Simulation summary

At the SCAN level, MnIrCoGe (manganese iridium cobalt germanide) [F-43m, no. 216] (at 6 GPa) shows a magnetization M of 1.25 Bohr magnetons per atom.
According to GGA-PBEsol, ScPt2Al3 [P6/mmm] has an average volume per atom of 16.4 A^3/atom.